Calculated properties

| Compound | System | Method | Remark | O 1s core ionization energy (relative to the vacuum level of the surface with no adsorbate, calibrated using one experimental peak) [eV] | ΔBE(O 1s) vs. the substrate peak [eV] |
|---|---|---|---|---|---|
| hydroxylated α-cristobalite SiO₂(101) (single silanols, 4.9 OH/nm²) | surface O atom (bonded to H and Si, and to Mo of the adsorbate; 0.3 Å below the adsorbate-free surface's top heavy atom) beside the adsorbed product of the step O-MoOCl3* + H → O-MoOCl2* + HCl (earlier: MoOCl4 binds at O-H and loses Cl as HCl), adsorption density 0.61 nm⁻² | HSE06 ΔSCF on r2SCAN+rVV10 geometries | its lab check passed, but had no case like this; the product may have lower forms | 539.39 | 1.43 |